Compound & Space group & System & Method & Remark & Result \\
\hline
Be5ZnO6 & Cm & - & RPBE & doubtful & hole mass (harmonic mean over directions) 1.671 m_e \\
B4N3P & P-6m2 & - & PBEsol & - & hole mass (harmonic mean over directions) 0.075 m_e \\
InAlN₂ & Cm & - & PBE & doubtful & hole mass (harmonic mean over directions) 0.535 m_e \\
HfZr₂TiO₈ & I4̄2m & uniaxially strained by +3% along [100] & PBEsol & - & hole mass (harmonic mean over directions) 1.618 m_e; energy relative to the unstrained cell 9.767 meV/atom; uniaxial stress, positive in tension 9.856 GPa \\